Compound; Space group; System; Functional; Remark; ω_max(Γ) [cm⁻¹]
MoPtRhTa; Pmmm; -; DFT-PBEsol; without LO-TO splitting; 220
Pt2Si2Yb; I4/mmm; -; DFT-PBEsol; without LO-TO splitting; 445
NaMoTl2F6; Fm-3m; +2% biaxial strain in the (111) plane; PET-OMat-S (machine-learned potential); without LO-TO splitting; 484
Li2N2Ti; P-3m1; -; r²SCAN+D3(BJ)-ATM; without LO-TO splitting; 704